Simulation summary

Crystal	Space group	Theory	Result
monoclinic Ba₂PtSb₂	C2/m	r²SCAN+rVV10	ε″ (interband, 0.5 eV) 13; ε″ (interband, 0.75 eV) 11; ε″ (interband, 1 eV) 9.9; ε″ (interband, 1.25 eV) 12; ε″ (interband, 1.5 eV) 14; ε″ (interband, 2 eV) 11
Rb2NaCoF6	Immm	r²SCAN+U	average Bader volume per Rb atom 23.2 Å³; average Bader volume per Na atom 7.8 Å³; average Bader volume per Co atom 7.1 Å³; average Bader volume per F atom 14.5 Å³
tetragonal NaMgBi	P4/nmm	r²SCAN+rVV10	electron effective mass m* 0.08 m_e
tetragonal Ba₈H₂As₄O	I4/mmm	HSE	calculated VBM–CBM gap 1.22 eV
monoclinic potassium gallium disulfide	C2/c	HSE	calculated smallest direct band-gap energy Eg,dir 3.83 eV; calculated electronic band gap Eg with SOC included 3.83 eV
orthorhombic MgPd₅Au₂	Pbam	r²SCAN	mean Bader effective charge QB of Mg 1.63 e; mean Bader effective charge QB of Pd -0.16 e; mean Bader effective charge QB of Au -0.41 e
tetragonal CaMg₃Au₄	P4/mmm	r²SCAN	zz component of the Ca electric-field-gradient tensor in its principal axis system -0.33 ×10²¹ V/m²; asymmetry parameter of the electric field gradient at Ca 0.00; Ca NQCC (absolute value) 0.322 MHz; highest Ca NQR frequency 0.069 MHz
tetragonal ordered CuTe₀.₂₅Se₀.₂₅S₀.₅	I4̄	r²SCAN	unscreened free-electron (Drude) plasma energy 4.02 eV; minimum unscreened ħω_p over polarizations 3.94 eV; ħω of the lowest plasmon 2.52 eV; width of the transparent window on the high-energy side of the plasmon 0.05 eV; plasmonic FOM (−Re ε/Im ε) at 633 nm 3.5; solar absorptance of an opaque sample 28 %
orthorhombic Zr₂Ag₃Au₂	Cmmm	r²SCAN	Fermi-level density of states g(EF) in the presence of SOC 0.61 per eV per atom
cubic CaRh₄Sb₁₂	Im3̄	r²SCAN	Fermi-level DOS projected onto Ca 3d orbitals (per eV per Ca atom) 0.16; Fermi-level DOS projected onto Rh 4d orbitals (per eV per Rh atom) 0.46; Fermi-level DOS projected onto Sb 5s orbitals (per eV per Sb atom) 0.081; Fermi-level DOS projected onto Sb 5p orbitals (per eV per Sb atom) 0.20
tetragonal NbRh₄Ga₅	P4/mmm	r²SCAN	reflectivity at 450 nm 46 %; reflectivity at 550 nm 49 %; reflectivity at 633 nm 52 %; reflectivity at 650 nm 53 %
Y2HfCu4Ge4	Immm	r²SCAN	small-sphere absorption in water over the 400–700 nm range 12 μm²/μm³; small-sphere absorption in water over the 700–1350 nm range 5.6 μm²/μm³
V2Co3Ga2	R-3m	r²SCAN	average Bader volume per V atom 9.9 Å³; average Bader volume per Co atom 13.2 Å³; average Bader volume per Ga atom 14.9 Å³
monoclinic TaSbO₄	Pc	r²SCAN with spin–orbit coupling	spin-splitting energy ΔE (VB) 6 meV; valence-band linear Rashba/Dresselhaus spin-splitting coefficient 0.15 eV Å; CB spin splitting 52 meV
tetragonal LaY₆In	P4/mmm	r²SCAN	reflectivity at 450 nm 50 %; reflectivity at 550 nm 54 %; reflectivity at 633 nm 56 %; reflectivity at 650 nm 57 %
trigonal CaBiRuO₆	P3̄1c	r²SCAN	modulus of rigidity 47.7 GPa; tensile modulus 123 GPa; Poisson's ratio ν 0.29; theoretical density 6.01 g/cm3; bulk modulus 87.4 GPa; elastic anisotropy index Aᵁ 0.78